| Crystal | Symmetry | Method | Remark | Energy of mixing from RbAlS2 and KAlS2 in the Ama2 structure [meV/atom] |
|---|---|---|---|---|
| KRbAl2S4 | Pm | r2SCAN | doubtful: the cell and its end members may not have kept one structure | 0.573 |